O vacancy with added 2 H near the interface of Al2O3 on Si(001), 0.2 Å into the amorphous Al2O3 from interface 1, the upper (001) face of Si against Al2O3 by r2SCAN meta-GGA (remark: one site in one model; one charge is only metastable; the passivant doesn't stay bonded at the defect; includes a wider rearrangement of the stack; its depth differs with its charge; the same calculation in HSE06 missed its lab check) → thermodynamic transition level ε(+2/0) relative to the Si valence band maximum -0.18 eV
O vacancy near the interface of HfO2/SiO2 on the (001) surface of Si, 2.6 Å into the amorphous SiO2 from interface 3, the second interface of SiO2 with HfO2, at a site bonded to 1 Hf + 1 Si by TASK (remark: one site in one model; the same calculation in HSE06 missed its lab check) → thermodynamic transition level ε(+2/0) relative to the Si valence band maximum 0.09 eV
a Si dangling bond (backed by two Si and one O) near the interface of SiO2 on Si(001) (model 3), 0.8 Å into the Si from interface 2 by HSE06 hybrid DFT (remark: one site in one model; one charge is only metastable; this method failed its lab check) → thermodynamic transition level ε(0/-1) relative to the Si valence band maximum 1.30 eV, thermodynamic transition level (0/-1), energy below the conduction band minimum of Si -0.17 eV, thermodynamic transition level ε(0/-1) relative to the valence band maximum of amorphous SiO2 5.44 eV, EC − Et (0/-1, a-SiO2) 2.03 eV
an O vacancy near the interface of HfO2 on Si(001), 6.5 Å into the amorphous HfO2 from interface 1, the upper (001) face of Si against HfO2, at a site bonded to 3 Hf by r2SCAN meta-GGA (remark: one site in one model; a lower structure may be missing; the same calculation in HSE06 missed its lab check) → thermodynamic transition level ε(+2/+1) relative to the Si valence band maximum 0.60 eV
oxygen vacancy with added fluorine near the interface between Si4O5N2 and (001) silicon, z = 0.3 Å into amorphous Si4O5N2, with z = 0 at interface 1 by r2SCAN meta-GGA (remark: one site in one model; the same calculation in HSE06 missed its lab check) → thermodynamic transition level ε(0/-1) relative to the Si valence band maximum 0.64 eV
N vacancy with added 2 F near the interface of Si3N4 on Si(001), depth in Si = 0.1 Å, relative to interface 1 by HISS (remark: one site in one model; one charge is only metastable; the same calculation in HSE06 missed its lab check) → thermodynamic transition level ε(0/-1) relative to the Si valence band maximum 1.66 eV
interstitial H near the interfaces of the Hf0.5Zr0.5O2/SiO2/Si(001) structure, depth 6.5 Å in Si at interface 1 (top (001) Si face against SiO2), bonded to 2 Si in charge state +1 and to 1 Si in charge state -1 by HISS (remark: one site in one model; its depth differs with its charge; the same calculation in HSE06 missed its lab check) → thermodynamic transition level ε(+1/-1) relative to the Si valence band maximum 1.07 eV
Si dangling bond with two N and one O back bonds near the Si(001)/Si2N2O interface, z = 3.5 Å into amorphous Si2N2O, with z = 0 at interface 1 by r2SCAN meta-GGA (remark: one site in one model; one charge is only metastable; the same calculation in HSE06 missed its lab check) → thermodynamic transition level ε(+1/0) relative to the Si valence band maximum -0.82 eV, thermodynamic transition level ε(0/-1) relative to the Si valence band maximum 1.11 eV
vacant Si site near the interface between a pseudomorphic Si0.75Ge0.25 layer and its Si(001) substrate, distance from interface 1 into Si0.75Ge0.25 = 4.8 Å, 4 bonds to Si by HSE06 hybrid DFT (remark: one site in one model; a nearby site is lower; a lower state of another sort isn't counted; includes a wider rearrangement of the stack; this method missed its lab check) → thermodynamic transition level ε(-1/-2) relative to the Si valence band maximum 0.92 eV, thermodynamic transition level (-1/-2), energy below the conduction band minimum of Si 0.20 eV